DFT results

Sr3MnN3 (space group P63/m), (0001) surface, ending in Sr3MnN3 over Sr3MnN3; r2SCAN meta-GGA; WF 2.83 eV
Pb3O4 (space group Pbam), (100) surface, ending in 2 O over 3 Pb; r2SCAN meta-GGA; surface energy γ 0.32 J m⁻²
Nb3Si (space group I-4), (101) surface, ending in Si over Nb and 2 Nb; r2SCAN meta-GGA; WF 4.23 eV
DyOs2 (space group P63/mmc), (10-11) surface, ending in half a plane of Os over DyOs; r2SCAN meta-GGA; perpendicular relaxation of the outermost osmium atoms away from the slab's central plane -0.34 Å
cubic Y2O3, Ge replacing Y (Ge_{Y}), at (0, 0, 0) on Wyckoff site 8a, growth optimized to form this defect; r2SCAN with HSE06 band edges; defect formation energy of the +1 charge state for EF at the valence band edge -1.46 eV; defect formation energy of the 0 charge state for EF at the valence band edge 2.65 eV; defect formation energy of the -1 charge state for EF at the valence band edge 5.76 eV
beta-Ga2O3 (space group C2/m), Zr replacing Ga paired with S replacing O (Zr_{Ga}–S_{O}); r2SCAN meta-GGA; metastable transition level (+4/+3) above Ev -0.26 eV; metastable triple donor level (+3/+2) above Ev 0.65 eV; metastable double donor level (+2/+1) above Ev 0.16 eV
ferroelectric orthorhombic HfO2, O vacancy paired with Y replacing Hf (V_{O}–Y_{Hf}); HSE06 hybrid DFT; metastable double acceptor level (−1/−2) above Ev 5.57 eV; metastable double acceptor level (−1/−2) below Ec 0.52 eV; metastable triple acceptor level (−2/−3) above Ev 5.38 eV; metastable triple acceptor level (−2/−3) below Ec 0.70 eV
wadeite (K2ZrSi3O9), N replacing O (N_{O}), Wyck. 6h, x/a = 0.48, y/b = 0.39, z/c = 0.25; DD-RSH-CAM; acceptor level (0/−1) above Ev 4.66 eV; acceptor level (0/−1) below Ec 4.46 eV
B-Ta2O5, Mn replacing Ta (Mn_{Ta}); r2SCAN with HSE06 band edges; donor level (+1/0) above Ev 0.82 eV; donor level (+1/0) below Ec 3.87 eV; acceptor level (0/−1) above Ev 1.22 eV; acceptor level (0/−1) below Ec 3.47 eV; double acceptor level (−1/−2) above Ev 2.90 eV; double acceptor level (−1/−2) below Ec 1.79 eV
LaNiBi (space group F-43m), (111) slab, La termination above Ni, from the bulk band edges; HSE06 hybrid DFT; electron affinity (EA) 2.18 eV
2H-GaSb, native Sb interstitial (Sb_{i}); r2SCAN+rVV10 with HSE06 band edges; zero-phonon transition energy for electron capture by the q = +1 defect 0.51 eV; lattice reorganization energy λ (e⁻ capture, initial q = +1) 0.12 eV; mean phonon energy Eph for capture of an electron by the +1 charge state 15 meV; lower-bound Huang-Rhys factor for capture of an electron by the defect with charge +1 7.8; classical energy barrier to non-radiative electron capture by the defect in charge state +1 0.33 eV; peak emission energy Eem for electron capture at charge +1 (if radiative) 0.39 eV
Hf2ZrPt4Sb4 (space group I-42m), Pt vacancy, in the growth that favours it most; r2SCAN with HSE06 band edges; formation energy (EF = Eg/2) 1.20 eV
Ag2BeSnS4 (space group I-4), Ag vacancy (V_{Ag}), at (0, 0, 0) on Wyckoff site 2a, growth optimized to form this defect; r2SCAN with HSE06 band edges; defect formation energy of the +1 charge state for EF at the valence band edge 1.73 eV; defect formation energy of the 0 charge state for EF at the valence band edge 1.34 eV; defect formation energy of the -1 charge state for EF at the valence band edge 1.46 eV
Ba2YTaO6 (space group Fm-3m), N on O's site; r2SCAN with HSE06 band edges (remark: further charges may be stable; The perfect crystal gains by a distortion that a defect or a carrier set off in another calculation, so it is probably unstable at 0 K, and these numbers are for the undistorted form); free-to-bound emission linewidth at room temperature (electron capture in charge state 0) 0.68 eV
Ca2In9Ga (space group P4/mmm), (001) slab, half a layer of InGa termination above 2 In; r2SCAN meta-GGA; surface energy γ 0.44 J m⁻²
TiSn2O4 (space group P42/mbc), In replacing Sn (In_{Sn}); r2SCAN with HSE06 band edges; donor level (+1/0) above Ev 0.75 eV; donor level (+1/0) below Ec 1.21 eV; acceptor level (0/−1) above Ev 0.85 eV; acceptor level (0/−1) below Ec 1.11 eV
SrCaMgSbAs (space group Cmc21), Sb vacancy (V_{Sb}), at the defect's most favorable μ limit; r2SCAN+rVV10 with HSE06 band edges; defect formation energy of the +2 charge state for EF at the valence band edge 0.27 eV; defect formation energy of the +1 charge state for EF at the valence band edge 0.72 eV; defect formation energy of the 0 charge state for EF at the valence band edge 2.13 eV; defect formation energy of the -1 charge state for EF at the valence band edge 4.00 eV
C20H31N8O11V3Zn2 (space group P1), (010) slab, C termination above O, 3 H (out of 4 H) and N, from the bulk band edges; HSE06 hybrid DFT; VBM depth below vacuum 7.11 eV
alpha-PbO2-type SnO2 (space group Pbcn), Cl replacing O (Cl_{O}); r2SCAN with HSE06 band edges; donor level (+1/0) above Ev 3.11 eV; donor level (+1/0) below Ec 0.02 eV [measured: SnO2 (rutile, P42/mnm): defect level below the conduction band 0.12 eV (for Cl, donor)]
orthorhombic Co2Si, Sn in dilute solid solution; r2SCAN meta-GGA (remark: it replaces Si); heat of solution ΔH_sol at the solubility limit 1.60 eV; volume change ΔV 9.6 Å³ per solute atom
AgSnO(PO4) (space group C2/c), C replacing O (C_{O}), 8f (0.18, 0.42, 0.9), at equilibrium with the competing phases the host would decompose into; r2SCAN with HSE06 band edges; defect formation energy of the +2 charge state for EF at the valence band edge 7.62 eV; defect formation energy of the +1 charge state for EF at the valence band edge 7.45 eV; defect formation energy of the 0 charge state for EF at the valence band edge 8.38 eV; defect formation energy of the -1 charge state for EF at the valence band edge 10.40 eV; defect formation energy of the -2 charge state for EF at the valence band edge 13.35 eV
Li2CdSnS4 (space group Pmn21), Sb on Sn's site, in the growth that favours it most; r2SCAN with HSE06 band edges; defect formation energy of the +1 charge state for EF at the valence band edge -1.25 eV; defect formation energy of the 0 charge state for EF at the valence band edge 0.76 eV; defect formation energy of the -1 charge state for EF at the valence band edge 2.89 eV
V2AlC MAX phase (space group P63/mmc), dilute La solute; r2SCAN meta-GGA (remark: it replaces Al); heat of solution ΔH_sol at the solubility limit 3.25 eV; volume change ΔV 13.0 Å³ per solute atom
BaSbO2Cl (space group Cmcm), Sn replacing Sb (Sn_{Sb}); r2SCAN with HSE06 band edges; zero-phonon transition energy for electron capture by the q = 0 defect 2.54 eV; lattice reorganization energy λ (e⁻ capture, initial q = 0) 1.01 eV; mean phonon energy Eph for capture of an electron by the 0 charge state 50 meV; lower-bound Huang-Rhys factor for capture of an electron by the defect with charge 0 20.1; classical energy barrier to non-radiative electron capture by the defect in charge state 0 0.59 eV; peak emission energy Eem for electron capture at charge 0 (if radiative) 1.54 eV